crystal  symmetry  system  functional  remark  principal component of A(¹⁷O) with the smallest absolute value [MHz]  principal component of A(¹⁷O) with the second-largest magnitude [MHz]  ¹⁷O principal hyperfine coupling constant (largest in magnitude) [MHz]  core-polarization contribution to the ¹⁷O isotropic hyperfine coupling constant [MHz]
alpha-Al2O3  R-3c, no. 167  gallium-lanthanum pair (GaAl–LaAl), charge +2, spin 1, about C1 symmetry, nucleus: O with 4 Al at 1.87 to 2.24 Å and 1 O at 2.11 Å, 7.3 Å from the atom with the most spin  hybrid DFT (HSE06)  -  17.7  17.7  -120  38.8
monoclinic HfO2  P21/c, no. 14  nitrogen-zirconium pair (NO–ZrHf), charge 0, spin 1/2, on the O site with 3 Hf at a mean 2.08 Å, about C1 symmetry, nucleus: O with 3 Hf at 2.04 to 2.14 Å, 2.8 Å from the atom with the most spin  hybrid DFT (HSE06)  this charge is never the stable one  -3.44  -3.70  -19.2  4.18